Computed values

| crystal | space group | functional | result | observed |
|---|---|---|---|---|
| Bi2Cl3O3Y | P21/m, monoclinic | r2SCAN+rVV10 | ρ 6.68 g/cm^3; energy of cohesion 4.62 eV per atom | - |
| lithium lutetium yttrium arsenide (Li3LuY2As4) | R-3m, rhombohedral | r2SCAN | ρ 5.61 g/cm^3; decomposition energy ΔE_d (compound minus competing phases) 8 meV/atom; energy of cohesion 4.27 eV per atom; D(E_F) 0.04 per eV per atom | - |
| barium hafnium antimonide (BaHfSb2) | R-3m, rhombohedral | HSE06 | ρ 7.23 g/cm^3 | - |
| NaSnTeI | P4/nmm | r2SCAN+rVV10 | ρ 5.06 g/cm^3; decomposition energy ΔE_d (compound minus competing phases) 19 meV/atom; energy of cohesion 3.00 eV per atom | - |
| nickel manganese chloride (NiMn2Cl6) | C2/m, monoclinic | r2SCAN+U | ρ 3.24 g/cm^3; decomposition energy ΔE_d (compound minus competing phases) 30 meV/atom | - |
| CsRbLiI3 | Cmcm | r2SCAN | ρ 3.86 g/cm^3; decomposition energy ΔE_d (compound minus competing phases) 6 meV/atom; energy of cohesion 2.76 eV per atom | - |
| aluminum potassium sulfate | P-3m1, trigonal | r2SCAN | ρ 2.64 g/cm^3; decomposition energy ΔE_d (compound minus competing phases) 37 meV/atom; energy of cohesion 4.78 eV per atom | KAl(SO4)2 (anhydrous alum, trigonal P321): density = 2.796 g/cm³ |
| lithium cobalt beryllium hydride (LiCoBeH6) | F-43m, cubic | r2SCAN | ρ 2.62 g/cm^3; energy of cohesion 2.75 eV per atom | - |
| cesium molybdenum chloride (CsMoCl4) | Cmcm, orthorhombic | r2SCAN+U+rVV10 | ρ 3.28 g/cm^3; decomposition energy ΔE_d (compound minus competing phases) 123 meV/atom | - |
| lanthanum silver arsenide (LaAgAs2) | P4/nmm, tetragonal | r2SCAN+rVV10 | ρ 7.37 g/cm^3; decomposition energy ΔE_d (compound minus competing phases) 20 meV/atom; energy of cohesion 4.32 eV per atom; D(E_F) 0.20 per eV per atom | - |
| mercury(II) orthoborate | R-3c, rhombohedral | r2SCAN | ρ 7.77 g/cm^3; decomposition energy ΔE_d (compound minus competing phases) -21 meV/atom; energy of cohesion 4.22 eV per atom | - |
| NdAgTe2 | P-3m1 | r2SCAN | ρ 6.93 g/cm^3; decomposition energy ΔE_d (compound minus competing phases) 34 meV/atom | - |
| scandium cobalt antimonide (ScCoSb) | Pnma, orthorhombic | r2SCAN | ρ 6.93 g/cm^3; decomposition energy ΔE_d (compound minus competing phases) 98 meV/atom; energy of cohesion 4.42 eV per atom; D(E_F) 0.15 per eV per atom | - |
| FeCoGa intermetallic | P63/mmc, hexagonal | PBE | ρ 8.41 g/cm^3; decomposition energy ΔE_d (compound minus competing phases) 89 meV/atom; energy of cohesion 4.31 eV per atom; D(E_F) 0.67 per eV per atom | - |
| LuAgPb intermetallic | P-62m, hexagonal | r2SCAN | ρ 11.50 g/cm^3; decomposition energy ΔE_d (compound minus competing phases) 20 meV/atom; energy of cohesion 3.70 eV per atom; D(E_F) 0.12 per eV per atom | - |
| Ta3Ni20B6 | Fm-3m | r2SCAN | ρ 10.24 g/cm^3; decomposition energy ΔE_d (compound minus competing phases) -22 meV/atom; energy of cohesion 5.69 eV per atom; D(E_F) 0.63 per eV per atom | - |
| KAgF4 | I4/mcm | r2SCAN | ρ 3.76 g/cm^3; decomposition energy ΔE_d (compound minus competing phases) -75 meV/atom; energy of cohesion 3.13 eV per atom | density = 3.81 g/cm³ (KBrF4 type, powder, X-ray density) |
| sodium chromium sulfide (Na2CrS2) | Ibam, orthorhombic | r2SCAN | ρ 2.53 g/cm^3; decomposition energy ΔE_d (compound minus competing phases) 103 meV/atom; energy of cohesion 3.39 eV per atom | - |
| CsGaS2-mC16 | - | r2SCAN+rVV10 | ρ 3.67 g/cm^3; energy of cohesion 3.73 eV per atom | - |
| GdPd2P2 | I4/mmm | r2SCAN | ρ 8.63 g/cm^3; decomposition energy ΔE_d (compound minus competing phases) 11 meV/atom; energy of cohesion 4.81 eV per atom; D(E_F) 0.26 per eV per atom | - |
| LiNdMnGe2 | I-4m2 | r2SCAN | ρ 6.12 g/cm^3; decomposition energy ΔE_d (compound minus competing phases) 8 meV/atom; D(E_F) 0.45 per eV per atom | - |
| FeO3Sb | P2/c, monoclinic | r2SCAN | ρ 4.82 g/cm^3; decomposition energy ΔE_d (compound minus competing phases) 52 meV/atom; energy of cohesion 4.64 eV per atom | - |
| scandium aluminate | R-3c, rhombohedral | PBE | ρ 4.11 g/cm^3; decomposition energy ΔE_d (compound minus competing phases) 116 meV/atom; energy of cohesion 6.53 eV per atom | ScAlO3 (perovskite, Pnma): density = 4.28 g/cm³ |
| lithium cobalt titanium oxide (LiCoTiO4) | Imma, orthorhombic | r2SCAN+U | ρ 4.33 g/cm^3; decomposition energy ΔE_d (compound minus competing phases) 27 meV/atom | - |